[RPBE] CuAl in C2/m, no. 12, vacancy on the Al sublattice, β = 125° (remark: the same calculation in r2SCAN missed its lab check on diffusion in compounds; its lowest form is Cu vacancy plus Cu on Al's site): migration barrier (along a) = 0.95 eV, activation energy of diffusion, formation plus migration (along a, stoichiometric crystal at 300 °C) = 1.63 eV, migration barrier counted from the lowest metastable state on its path (along a) = 0.82 eV, migration barrier (along b) = 0.78 eV, activation energy of diffusion, formation plus migration (along b, stoichiometric crystal at 300 °C) = 1.46 eV, migration barrier counted from the lowest metastable state on its path (along b) = 0.65 eV
[r2SCAN] Σ5 (110)/(7-10)[001] asymmetric tilt grain boundary in rock-salt TiN (remark: not checked against measurements): work of cleaving the perfect crystal on the boundary's planes = 4.69 J/m²
[ωB97X-D3(BJ)] gaseous Ru(CO)3(NH3), name: amminetricarbonylruthenium: largest C-Ru-N angle = 174 degrees
[RPBE//r²SCAN+rVV10] (110) ZnF2 surface, reaction Zn(HCOO)* + F* → Zn vacancy + ZnF(HCOO)(g) at a top Zn atom (originally bonded to 5 F), periodic surface cell, 1.65 nm² in area (remark: not checked against measurements): desorption energy of the etch product = 1.83 eV
[r²SCAN+rVV10] tetragonal P42/nmc phase of ZrO2 with Al (12.5% of cation sites) and Si (6.25% of cation sites), charge-balanced by vacancies on 3.12% of the O sublattice, stress-free, Zr26Al4Si2O62 SQS supercell, one configuration (remark: this method missed its lab check; the polar phase is strongly distorted): energy relative to the polar Pca21 phase = -128.3 meV per formula unit
[r2SCAN] monoclinic HfO2 in P21/c, Rh on Hf's site, net spin 1 μB at charge -4 and 0 μB at charge -5 (remark: one charge is never the lowest (negative U)): mass-weighted displacement ΔQ between the charge states (-4/-5) = 4.92 amu^½ Å, largest displacement of an atom between the charge states (-4/-5) = 0.37 Å
[BEEF-vdW + harmonic transition-state theory on rescaled rev-vdW-DF2 geometries and vibrations] outward Cl diffusion at RuAl(100) (Al-terminated), Cl coverage 1.4 nm⁻², lowest-energy subsurface site (depth ≤ 2.15 Å) → lowest-energy adsorption site (remark: not checked against measurements; a host atom moved far off its site; a lower route may have been missed; the saddle leads to a state with a displaced host atom): log10 of the rate constant in s⁻¹ (200 °C) = 5.2, log10 of the rate constant in s⁻¹ (300 °C) = 6.5, log10 of the rate constant in s⁻¹ (400 °C) = 7.4
[r²SCAN molecular dynamics] pristine Pt(111), one impact of a neutral 4 eV Xe atom, polar angle of incidence 45°, impact parameters of 1.84 Å and 1.91 Å with respect to two first-layer Pt atoms, surface temperature 0 K (remark: not checked against measurements; one trajectory, not a mean): kinetic energy of the reflected Xe = 2.51 eV, share of its energy that the reflected Xe keeps = 62.7 %, exit angle of the reflected Xe (from the normal) = 61 degrees, scattering angle of the reflected Xe (from its incident direction) = 75 degrees